DFT results

crystal  space group  system  functional  remark  result
OH-terminated amorphous InGaZnO4 (6.9 OH nm⁻²)  -  tetrakis(dimethylamido)hafnium adsorbed on a full inhibitor layer of butanethiol (bound by BuSH + OH* → C4H9S* + H2O; 5.2 per nm²), surface cell area 1.16 nm²  transition-state theory on HSE06-D3(BJ)//r2SCAN+rVV10  not checked against measurements; one patch of a glass that a learned potential made; the slab has a lower form; with estimated vibrations  log10 of the rate constant of molecular desorption in s⁻¹ (150 °C) 11.7
alpha-quartz SiO2  No. 154  O-O pair (O_i–O_i), charge -1, spin 1/2, about C1 symmetry, nucleus: O with 2 Si at 1.61 to 1.64 Å, 2.42 Å from the atom with the most spin  DD-PBE0 on HSE06 geometries  -  isotropic ¹⁷O hyperfine coupling a -1.36 MHz; axial ¹⁷O hyperfine coupling b (A∥ = a + 2b) -3.64 MHz; quadrupole coupling eQVzz/h of ¹⁷O -5.76 MHz; net spin on the atom (in its Voronoi cell) 0.016 electrons